DFT results

## Zr2Ir2FeNiAl2 (space group P-4m2)
GGA-PBEsol results
net magnetic moment μ: 0.0 μB/atom

## Fe4NiAl5(110) surface (space group P4/mmm), slab thickness = 4.0 Å
HSE results
remark: doubtful: it includes the strain energy of another functional's geometry
γ_surf: 1.0 J m⁻²

## Cu3AsTe4 (space group I-42m), neutral As vacancy, 32-atom cell
r²SCAN results
mean outward displacement of first-shell atoms from the defect site: -0.175 Å
largest displacement of a host atom: 0.181 Å

## CoCu(0001) surface (space group R-3m), slab thickness = 16.4 Å
HSE results
remark: doubtful: the cells may be in different spin or electronic states, so their differences needn't come from the stated change
net magnetic moment μ: 1.0 μB/atom

## Ba3Sc2WO9 (space group P-3m1), neutral interstitial H, pure-element reservoirs, 30-atom supercell
AM05 results
remark: doubtful: it includes the strain energy of another functional's geometry
E_f: 1.1 eV

## KAgSe (space group P4/nmm)
HSEsol results
computed bandgap: 1.3 eV

## MoPt8 (space group I4/mmm), (100) surface, 8.3 Å film
SCAN+rVV10 results
WF: 5.6 eV

## Ag2HgGeSTe3 (space group Cm)
HSE results
cell volume per atom: 30 A^3/atom

## Ta2PdS6 (space group C2/m), In at the Pd position, substituted fraction x = 1/5
DFT-LDA results
remark: doubtful: it includes the strain energy of another functional's geometry
ΔE_sub: 0.6 eV

## PtPdZn4(100) surface (space group C2/m), slab thickness = 12.2 Å
GGA-PBEsol results
γ_surf: 1.1 J m⁻²

## RuRh3Al4 (space group Pmmm), neutral missing Al atom (next to 6 Al, 6 Rh and 2 Ru), pure-element reservoirs, 32-atom supercell
r²SCAN results
E_f: 4.1 eV

## KTlI2 (space group R-3m), Cd substituting for Tl, 1 in 7
HSE results
a: 5.024 Å
length of lattice vector c: 24.63 Å
average nearest-neighbor distance at the 6-coordinate dopant site: 3.433 Å
change in cell volume per atom: -1.249 %

## CsInBr3 (space group P-1), (010) surface, 22.5 Å film
r²SCAN results
γ_surf: 0.1 J m⁻²

## In3Al2AsSb4 (space group I-4m2)
HSE results
computed bandgap: 0.7 eV

## Cs2Rb2Na8AsP3 (space group Fmm2)
rMS-RPBEl results
remark: doubtful: it includes the strain energy of another functional's geometry
E_mix (ref. CsRbNa4As2 and CsRbNa4P2, both Pmm2): -0.682 meV atom⁻¹

## Zr3Te (space group P4/mmm)
SCAN+rVV10 results
DOS near EF (about ±0.2 eV): 0.805 states/eV per atom
mean Fermi velocity ⟨vF⟩: 3.657 10⁵ m/s

## Ca3Zn(010) surface (space group Pnma), slab thickness = 14.9 Å
GGA-PBEsol results
γ_surf: 0.6 J m⁻²

## CsNa2F3(010) surface (space group Immm), slab thickness = 4.6 Å
GGA-PBEsol results
valence band maximum below the vacuum level: 6.4 eV

## CoCuAl6 (space group Pmmm), neutral Cu-on-Co antisite defect, 32-site supercell
WC results
DOS near EF (about ±0.4 eV): 0.435 states/eV per atom

## Ga8Te3Se5 (space group Pm), neutral interstitial Te, 32-site supercell
TM results
computed widest gap in the density of states around EF: 0.686 eV
computed energy separation between the highest filled and lowest empty states: 0.686 eV

## Si6C5Ge (space group Pm), B substituting for C (site 3 of 5), 1 in 10
r²SCAN results
ΔE_sub: 0.4 eV

## Ag4Al3GaSe8 (space group P1)
HSE results
calculated density: 5.046 g/cm^3
mean nearest-neighbour (NN) spacing: 2.460 Å
a: 6.787 Å
cell parameter along the b axis: 6.987 Å
length of lattice vector c: 8.425 Å
average distance d_avg from Al to the 4 nearest atoms: 2.401 Å

## Pt4Cu (space group I4/m)
GGA-PBEsol results
K0: 264 GPa

## Pd3AgTe (space group P21/m)
WC results
remark: doubtful: it includes the strain energy of another functional's geometry
formation energy from the elements: -0.2 eV per atom

## RuNi4Al5 (space group C2/m), (110) surface, 7.7 Å film
WC results
DOS near EF (about ±0.2 eV): 0.499 states/eV per atom

## Zn4SSe2Te (space group Amm2)
HSE results
computed widest gap in the density of states around EF: 1.568 eV
computed energy separation between the highest filled and lowest empty states: 1.568 eV

## Al3B2As5 (space group Imm2)
GGA-PBEsol results
computed min. direct gap: 0.679 eV

## Mo2SeTe3 (space group Pm), atomically thin sheet, 3 ML
DFT-LDA results
DOS near EF (about ±0.2 eV): 0.293 states/eV per atom

## Fr2HCl (space group R-3m), neutral interstitial Fr, 28-site supercell
r2SCAN+D3(BJ)-ATM results
remark: doubtful: the moment doesn't fit the electron count, so bands are partly filled on this k-mesh
total spin magnetic moment of the cell: 0.746 Bohr magnetons
largest atomic spin magnetic moment: 0.014 Bohr magnetons

## Y3NiIn3Sn2 (space group P-62m)
r²SCAN results
a: 7.566 Å
length of lattice vector c: 4.327 Å
calculated density: 7.023 g/cm^3
mean nearest-neighbour (NN) spacing: 2.869 Å
minimum distance between any two atoms: 2.779 Å

## Sr2P (space group R-3m)
HISS results
computed bandgap: 0.0 eV

## HfRh6Si4 (space group P-6m2), neutral Rh-on-Si antisite (9-fold site), 33-atom cell
r²SCAN results
mean outward displacement of first-shell atoms from the defect site: 0.054 Å
largest displacement of a host atom: 0.086 Å